Calculated properties

LDA predicts that ordered Si₀.₅Ge₀.₅ (space group P3m1, #156) ((0001)-plane biaxial strain: +1.2%) has an energy relative to the unstrained cell of 3.455 meV/atom and a mean in-plane stress, positive in tension of 2.321 GPa.
SevenNet-0 (machine-learned potential) gives ordered Ga₀.₅Al₀.₅P (space group Cm, #8) (-2.25% strain along the [010] axis, no transverse cell relaxation) an energy relative to the unstrained cell of 3.995 meV/atom and a uniaxial stress, positive in tension of -2.802 GPa.
GFN1-xTB (tight binding) gives B20 cobalt monosilicide ((111)-plane biaxial strain: +0.8%) an energy relative to the unstrained cell of 1.256 meV/atom and a mean in-plane stress, positive in tension of 2.123 GPa.
LDA predicts that tellurium-I ((0001)-plane biaxial strain: -1.5%) has an energy relative to the unstrained cell of 2.195 meV/atom and a mean in-plane stress, positive in tension of -0.756 GPa.
PET-OMat-S (machine-learned potential) predicts that a two-dimensional (2D) nanosheet of Sb₂SeTe₂ (uniaxial ε = +2% along the shortest lattice translation) has an energy relative to the unstrained cell of 1.720 meV/atom and a uniaxial stress, positive in tension of 0.870 N/m.
r2SCAN+D3(BJ) gives wurtzite indium nitride (shear strain of +1.5% between the [112̄0] and [0001] directions) an energy relative to the unstrained cell of 0.548 meV/atom and a shear stress of 0.757 GPa.
PBEsol predicts that ordered Y₃Sc₀.₅In₀.₅N₄ (space group R3̄m, #166) ((101̄0)-plane biaxial strain: -3%) has an energy relative to the unstrained cell of 31.47 meV/atom and a mean in-plane stress, positive in tension of -12.71 GPa.
PET-OMat-S (machine-learned potential) predicts that Zr₂Ti₂CoPt (space group C2/m, #12) ((100)-plane biaxial strain: +1%) has an energy relative to the unstrained cell of 2.281 meV/atom and a mean in-plane stress, positive in tension of 1.956 GPa.
PBE gives Na₂LiCo₃O₆ (space group C2/m, #12) ((001)-plane biaxial strain: +1.5%) an energy relative to the unstrained cell of 2.889 meV/atom and a mean in-plane stress, positive in tension of 3.509 GPa.
PET-OMat-S (machine-learned potential) predicts that SrSnO3 (space group Imma) (+1.6% uniaxial strain along [100]) has an energy relative to the unstrained cell of 2.227 meV/atom and a uniaxial stress, positive in tension of 3.217 GPa.
PBEsol predicts that ordered Mg₀.₅Zn₀.₅GeO₃ (space group R3, #146) ((0001)-plane biaxial strain: -2%) has an energy relative to the unstrained cell of 12.07 meV/atom and a mean in-plane stress, positive in tension of -9.536 GPa.
PET-MAD-S 1.6 (machine-learned potential) gives ordered In₀.₅Al₀.₅As₀.₅Sb₀.₅ (space group Pmm2, #25) ((001)-plane biaxial strain: +2.4%, cell clamped out of plane) an energy relative to the unstrained cell of 11.65 meV/atom and a mean in-plane stress, positive in tension of 2.586 GPa.
EAM (force field) predicts that Fe₃Ni₂ (space group P4/mmm, #123) ((100)-plane biaxial strain: +1.5%) has an energy relative to the unstrained cell of 4.202 meV/atom and a mean in-plane stress, positive in tension of 3.839 GPa.
PET-OMat-S+D3(BJ) (machine-learned potential) predicts that ordered SnS₁.₅Se₀.₅ (space group P3m1, #156) ((112̄0)-plane biaxial strain: +3%, cell clamped out of plane) has an energy relative to the unstrained cell of 10.02 meV/atom and a mean in-plane stress, positive in tension of 2.162 GPa.
Vashishta (force field) predicts that 3C-SiC (space group F-43m) (+0.75% uniaxial strain along [110]) has an energy relative to the unstrained cell of 0.599 meV/atom and a uniaxial stress, positive in tension of 2.463 GPa.
PBEsol predicts that hexagonal zinc selenide ((0001)-plane biaxial strain: +3%, cell clamped out of plane) has an energy relative to the unstrained cell of 17.33 meV/atom and a mean in-plane stress, positive in tension of 4.037 GPa.